Calculated properties

Formula & Space group & Theory & Reuss-averaged bulk modulus at 300 K from r2SCAN with a Hubbard U correction [GPa] \\
\hline
NiHfCl6 & R-3 & r2SCAN+U, Reuss's bound at 300 K & 25.4 \\